Calculated properties

With r2SCAN+rVV10, we obtain for the monoclinic MoO$_{2}$(100)/CaPtF$_{6}$(01-12) interface a shortest interatomic distance across the interface of 2.04 Å and an interface dipole potential step ΔV of -1.95 eV.
With r2SCAN, we obtain for Ti3TaN (Pm-3m) a bulk modulus B of 188 GPa.